Q: What does PET-OMat-S (machine-learned potential) give for In substituting for Tl in YbPdTl (space group P31m) (1 in 9)?
A: The substitutional energy is -0.5 eV.

Q: What does r2SCAN+SOC give for the Cd(Pd) defect in SrPd2GeP (space group I4mm, #107) (1 in 10) (remark: doubtful: it includes the strain energy of another functional's geometry)?
A: The substitutional energy is 1.0 eV.